Simulation summary

At the the study of a defect in HSE06 (with r2SCAN+rVV10's lattice and size correction) level, Si on Ga's site in AgMg2GaTe4 (space group I-42m) shows an E$_C$ − E$_D$ for Si (HSE06) of 0.53 eV, an acceptor transition level of the defect above the valence band maximum (HSE06) of 1.81 eV and an ionisation energy of the defect's deepest level with respect to the nearer band edge (HSE06) of 0.53 eV.

At the the study of a defect in HSE06 (with r2SCAN+rVV10's lattice and size correction) level, Si replacing Al (SiAl) in CuBe$_2$AlTe$_4$ (space group I$\bar{4}$2m) shows an E$_C$ − E$_D$ for Si (HSE06) of 0.84 eV, an acceptor transition level of the defect above the valence band maximum (HSE06) of 1.69 eV and an ionisation energy of the defect's deepest level with respect to the nearer band edge (HSE06) of 0.84 eV.